{"formula": "α-cristobalite SiO2(101) at a hydroxyl coverage of 4.9 nm⁻² (one OH per silanol Si)", "case": "reaction O-SiH3* + Me2NNH2 → O-SiH2(NHNMe2)* + H2 (co-reactant's ligand exchange; following O-H* + SiH3(NiPr2) → O-SiH3* + HNiPr2; the grafted Si is bonded to one O of the surface), 1.63 nm² cell", "xc": "r²SCAN+rVV10", "remark": "charges from the smooth valence density", "Bader charge Q_B (reacting O, TS) [e]": -1.47, "Bader charge Q_B (reacting Si, TS) [e]": 2.85, "Bader charge Q_B (reacting N, TS) [e]": -1.16}